Simulation summary

formula	symmetry	case	method	remark	result
underdense amorphous InGaZnO4 of density 5.24 g/cm³	-	O atom (of a hydroxyl; neighbours Ga at 1.95 Å (which has 5 O), In at 2.28 Å (6 O); H at 0.964 Å; 0.96 Å from the defect) at interstitial H (charge -1; as a hydroxyl; nearest metals Ga at 2.4 Å, Zn at 2.8 Å, In at 2.9 Å, Ga at 3.0 Å and Ga at 3.2 Å)	DFT (r2SCAN)	such values missed their lab check; a learned potential made the glass; it may ionize in a larger cell; metals trap two of the electrons, and in HSE06 such forms are almost never as stable as charge +1; includes a lasting rearrangement of the glass	NQCC C_Q for ¹⁷O -7.10 MHz; electric-field-gradient (EFG) asymmetry η 0.80
amorphous SiO2 with 4.1 OH per nm²	-	reaction [C4H9O3P]H* + HfCp2Me2 → [C4H9O3P]Hf(C5H5)2Me* + CH4 (HfCp2Me2 = bis(cyclopentadienyl)dimethylhafnium) at a full inhibitor layer of butylphosphonic acid (bound by BuPO3H2 + OH* → PC4H10O3* + H2O; 3.4 per nm²), less one molecule per cell,, 1.45 nm² cell, gas at 10 Pa	transition-state theory on r2SCAN+rVV10	not checked against measurements; one patch of a glass that a learned potential made; the slab has a lower form; with estimated vibrations	decadic logarithm of the rate constant for release of the gaseous product from the surface in s⁻¹ at 250 °C 10.9; log10 of the reactive sticking coefficient at 250 °C -5.7
gaseous InF2(SMe2)	-	name: (dimethyl sulfide)difluoroindium	ωB97M-V//ωB97X-D3(BJ)	not checked against measurements	adiabatic electron affinity 2.62 eV
cyclo[CH(SiCl3)CHCHCHCH] adsorbed on Si-terminated NiSi2(111)	-	-	r2SCAN+rVV10//rev-vdW-DF2	the same calculation in rev-vdW-DF2 missed its lab check on binding energies	Gibbs free energy change on adsorption (harmonic) at 200 °C and 10 Pa -0.14 eV; Gibbs free energy change on adsorption (harmonic) at 300 °C and 10 Pa 0.16 eV; Gibbs free energy change on adsorption (harmonic) at 400 °C and 10 Pa 0.47 eV
gaseous Mn(OH)2	-	name: dihydroxomanganese	r2SCAN-D4//ωB97X-D3(BJ)	not checked against measurements	IP_vert 9.35 eV; IE_ad 8.80 eV; vertical electron affinity 0.55 eV; adiabatic electron affinity 0.70 eV; negative-ion vertical detachment energy 0.81 eV
diamond (carbon)	-	native carbon interstitial paired with a native carbon interstitial, charge +1, spin 1/2, about C2h symmetry, nucleus: C with 4 C at 1.33 to 1.54 Å, 1.33 Å from the atom with the most spin, mean of 4 alike	hybrid DFT (HSE06)	-	A(¹³C) principal value (smallest in magnitude) -6.78 MHz; A(¹³C) principal value (second largest in magnitude) -11.0 MHz; principal ¹³C hyperfine coupling constant of largest magnitude -15.4 MHz; core polarisation term of the ¹³C isotropic HFCC -0.50 MHz
CH on O-precovered Ru(0001) (3.9 O/nm²)	-	1.02 nm² surface supercell	rev-vdW-DF2	-	closest C(ads)–Ru(surf) contact 2.00 angstrom; C–H bond length in the adsorbate 1.10 angstrom
Al3Sc	Pm-3m	L12 structure, in shear on (111) along [1-10], other stresses relaxed	DFT (r2SCAN)	-	strain energy at 1.4% shear strain 0.9 meV/atom; strain energy at 3.5% shear strain 5.4 meV/atom; strain energy at 7% shear strain 20.8 meV/atom; strain energy at 10.5% shear strain 43.7 meV/atom; strain energy at 14% shear strain 70.4 meV/atom; strain energy at 17.5% shear strain 99.7 meV/atom
beta-gallium oxide	C2/m	substitutional technetium on the gallium site, on Ga bonded to 6 O at 2.00 Å on average, magnetization 2 μB per cell at charge +2 and 3 μB per cell at charge +1	hybrid DFT (HSE06)	such barriers missed their lab check, and real ones can be far lower	classical thermal barrier for electron capture from the 1D configuration-coordinate model, starting charge state +2 1.25 eV; electron capture barrier from Marcus theory (initial charge state +2) 1.50 eV
SiMe3(NMe2) adsorbed on β-Si3N4(0001) with 6.0 NH2 and 6.0 NH per nm²	-	intact molecule, surface coverage 0.67 nm^-2	RPA@PBEsol//r2SCAN+rVV10	not checked against measurements	adsorption energy, defined as E(adsorbate/surface) − E(surface) − E(free adsorbate) -0.36 eV
reaction Mo(PhEt)2* → Mo(cyclo[C(CHCH3)CHCHCHCHCH])(PhEt)* + H* on Mo(110) precovered with 9.1 H per nm²	-	1.75 nm² cell, PhEt: ethylbenzene	RPBE//rev-vdW-DF2	-	ETS(covered) − ETS(clean), both relative to the gas phase 0.30 eV
Sc_Ga–O_N complex at the 180° domain wall lying in the (10-10) plane of wurtzite GaN	-	zigzag-type IDB*, q = +1, defect coordinates (0.333, 0.667, 0) and (-0.333, 0.333, 0) referred to the non-polar parent structure, defect coverage of one per 99 Å² of wall, planar wall displacement	r2SCAN+rVV10	not checked against measurements; the path didn't fully converge; uncorrected for its images' field, which can attract the wall	overall energy barrier for the domain wall to pass the defect, easier direction 3.726 eV; highest overall energy barrier for domain-wall motion past the defect in the harder direction 3.744 eV
H interstitial in a TiN(001)/monoclinic ZrO2(010)/TiN(001) stack	-	depth in electrode 3.6 Å (from interface 2), sheet density 9.2×10¹³ cm⁻²	DFT (r2SCAN)	one site in one model; not checked against measurements	ΔEf at the gate-electrode Fermi level, H2 molecules as reference 2.23 eV
gas-phase reaction ZnCl2(NH3) → ZnCl2 + NH3	-	-	CCSD(T)//PBE0-D3(BJ)	not checked against measurements	enthalpy of bond dissociation at 298 K 86.6 kJ/mol
rutile TiO2 with 2 Ga for Ti and 1 O vacancy in 8 formula units	-	lowest arrangement found, (110) film clamped to the lattice of MoO2, space group P1, the ideal rutile cell's axes a ≤ b, single domain at 0 K and fixed strain	DFT (PBEsol)	the same calculation in r2SCAN+rVV10 missed its lab check; for one orientation of the dopants; the cell is polar, so this may be a frozen ferroelectric's response; undoped rutile TiO2 comes out much too soft	smallest principal value of the zero-frequency dielectric tensor 31.2; median eigenvalue of the static permittivity tensor εs 36.3; max. principal static k-value 72.0
interstitial H near the interface of Si3N4 on Si(001)	-	1.6 Å into the Si from interface 2, bonded to 2 Si at charge +1, bonded to 1 Si at charge -1	hybrid DFT (HSE06)	one site in one model; one charge is only metastable; this method missed its lab check	energy of the +1/0 charge transition level above the valence-band maximum of silicon 1.24 eV; depth of the (+1/0) transition level below the Si conduction band edge -0.12 eV; trap energy ET − EV for the +1/0 transition, with respect to the a-Si3N4 valence band 2.67 eV; trap level (+1/0) below EC of a-Si3N4 1.78 eV
SrF2(111) facet	-	reaction Sr* + 2 F* + 2 CH4(g) → Sr vacancy + Sr(CH3)2(g) + 2 HF(g) at a top Sr atom (originally bonded to 7 F), surface unit cell of 1.29 nm²	RPBE//r2SCAN+rVV10	r2SCAN+rVV10 missed its lab check on which materials etch	energy change of the overall reaction per etched atom 10.45 eV
silicon-I	-	substitutional arsenic atom paired with fluorine in an interstitial position, charge +1, spin 1/2, about Cs symmetry, nucleus: F with 2 Si at 1.73 to 1.84 Å, part of the defect, 1.84 Å from the atom with the most spin	hybrid DFT (HSE06)	this charge is never the stable one; probably depends on the cell's size; rough, as it's sensitive to the k-mesh; in a test radical the isotropic part was over 25% off the all-electron value	smallest-magnitude principal value of the ¹⁹F hyperfine tensor 238 MHz; principal fluorine-19 hyperfine coupling of intermediate magnitude 239 MHz; ¹⁹F principal hyperfine coupling constant (largest in magnitude) 258 MHz; core contribution to the ¹⁹F Fermi-contact hyperfine coupling 2.26 MHz
an isolated pair of neutral F and Y atoms	-	lowest electronic state found, relative to the separate atoms	scalar-relativistic Hartree-Fock	not checked against measurements	pair potential V(r) at r = 0.45 Å 984.5 eV; pair potential V(r) at r = 0.5 Å 736.8 eV; pair potential V(r) at r = 0.6 Å 426.2 eV; pair potential V(r) at r = 0.7 Å 245.2 eV; pair potential V(r) at r = 0.8 Å 140.9 eV; pair potential V(r) at r = 0.9 Å 82.64 eV
amorphous In-Ga-Zn oxide (In:Ga:Zn = 5:1:3)	-	In atom (bonded to 5 O at 2.08 to 2.24 Å) (the higher in coupling of 2 such), defect-free, quenched sample 2	r2SCAN with semicore states	such values missed their lab check, which had only other elements; a learned potential made the glass	¹¹⁵In C_Q -209 MHz
Te_Se defect in a free-standing GaSe monolayer	-	-	hybrid DFT (HSE06)	-	thermodynamically stable charge state with the Fermi level at mid-gap 0.00 e; unique stable charge state 0.00 e
C substituting for S in free-standing monolayer 1T-HfS2	-	-	hybrid DFT (HSE06)	the same atoms are lower as another defect; not checked against measurements	formation energy when neutral (from graphite and α-S) 5.33 eV
[MoO4]2- + C3H6O3 = [MoO3(C3H4O3)]2- + H2O (aqueous)	-	ligand, in any protonation state: L-lactate	r2SCAN-D4/SMD//B3LYP-D4 with 12 explicit outer waters	not checked against measurements, and ωB97M-V/SMD's mean absolute error on binding constants is 1.8 log units	log10 equilibrium constant (25 °C) 2.9
the reaction Mo(PF3)6* → Mo(PF3)5* + PF3* on Si-terminated hexagonal MoSi2(10-11)	-	-	harmonic transition-state theory on RPBE//rev-vdW-DF2	the reactant is unbound in this method, so this means little	log10(k1/s⁻¹), forward step, T = 200 °C -1.9; log10(k1/s⁻¹), forward step, T = 300 °C 0.8; log10(k1/s⁻¹), forward step, T = 400 °C 2.7